DFT results

| Compound | Space group | measured | Functional | Formation energy per atom [eV per atom] |
|---|---|---|---|---|
| LiSiBO4 | I-4 | - | r²SCAN | -2.8 |
| 2H-molybdenum sulfide selenide | - | - | r²SCAN+rVV10 | -0.9 |
| tetragonal Ag<sub>2</sub>NiF<sub>6</sub> | P4<sub>2</sub>/mnm, #136 | - | r²SCAN+U | -1.6 |
| orthorhombic silver gallium sulfide | - | AgGaS2 (I-42d): formation enthalpy -302.8 kJ/mol (298 K, EMF) | r²SCAN | -0.6 |
| trigonal Pm<sub>2</sub>O<sub>3</sub> (promethium oxide) | P-3m1, #164 | - | r²SCAN | -3.7 |
| BaCaMgAsP | Cmc21 | - | r²SCAN+rVV10 | -1.3 |
| LiCaCrF6 | P-31c | - | r²SCAN+U | -3.5 |
| monoclinic CsSbS<sub>2</sub> | P2<sub>1</sub>/c, #14 | - | r²SCAN+rVV10 | -0.9 |
| orthorhombic SrTb<sub>2</sub>S<sub>4</sub> | Pnma, #62 | - | r²SCAN | -2.5 |
| Ca5(PO4)3F | P63/m | formation enthalpy -6888 kJ/mol (hexagonal) | r²SCAN | -3.3 |
| monoclinic Ca<sub>6</sub>Se<sub>5</sub>S | C2/m, #12 | - | r²SCAN+rVV10 | -2.4 |
| rhombohedral CaBiO<sub>3</sub> | R3, #146 | - | r²SCAN | -2.0 |